Calculated properties

linear response in r²SCAN gives rhombohedral titanium vanadium molybdenum carbide Ti₄VMo₃C₈ in R3̄m a r2SCAN electron-phonon coupling strength of 0.80.
linear response in r²SCAN predicts that ThAu2 in P6/mmm has a r2SCAN electron-phonon coupling strength of 0.38.
linear response in r²SCAN predicts that Mo2TcGe in P42/mmc has a r2SCAN electron-phonon coupling strength of 0.59.
linear response in r²SCAN predicts that monoclinic titanium niobium tungsten carbide Ti₃NbW₂C₆ in C2/m has a r2SCAN electron-phonon coupling strength of 0.88.
linear response in r²SCAN gives orthorhombic Ra-Ag compound RaAg in Cmcm a r2SCAN electron-phonon coupling strength of 0.29.
linear response in r²SCAN predicts that orthorhombic Ra-Pb-Sn compound Ra₄Pb₃Sn in Pmm2 has a r2SCAN electron-phonon coupling strength of 0.20.
linear response in r²SCAN gives rhombohedral Hf₇Te₂S in R3̄m a r2SCAN electron-phonon coupling strength of 0.78.
linear response in r²SCAN gives cubic yttrium zirconium niobium nitride YZr₆NbN₈ in Fm3̄m a r2SCAN electron-phonon coupling strength of 1.02.